Calculated properties

formula & symmetry & system & theory & remark & E$_{form}$ [eV per atom] & measured \\
\hline
In$_2$TeSe & - & two-dimensional crystal & LAK & doubtful: it includes the strain energy of another functional's geometry & -0.58 & - \\
ZnSiO$_3$ & #8 & - & GGA-PBE & doubtful: it includes the strain energy of another functional's geometry & -1.89 & ZnSiO3 (phase not stated): formation enthalpy -1260 kJ/mol (298 K) \\